Task: estimate the HSE06 hybrid DFT result for NaLuO2 (space group P63/mmc) (-2% uniaxial strain along [1-100]).
Answer: theoretical smallest valence-to-conduction band gap at the same k-point 5.370 eV

Q: What does HLE17 give for AlK₃P₂ (space group Ibam) (+1.6% biaxial strain parallel to (001))?
A: The theoretical smallest valence-to-conduction band gap at the same k-point is 1.696 eV.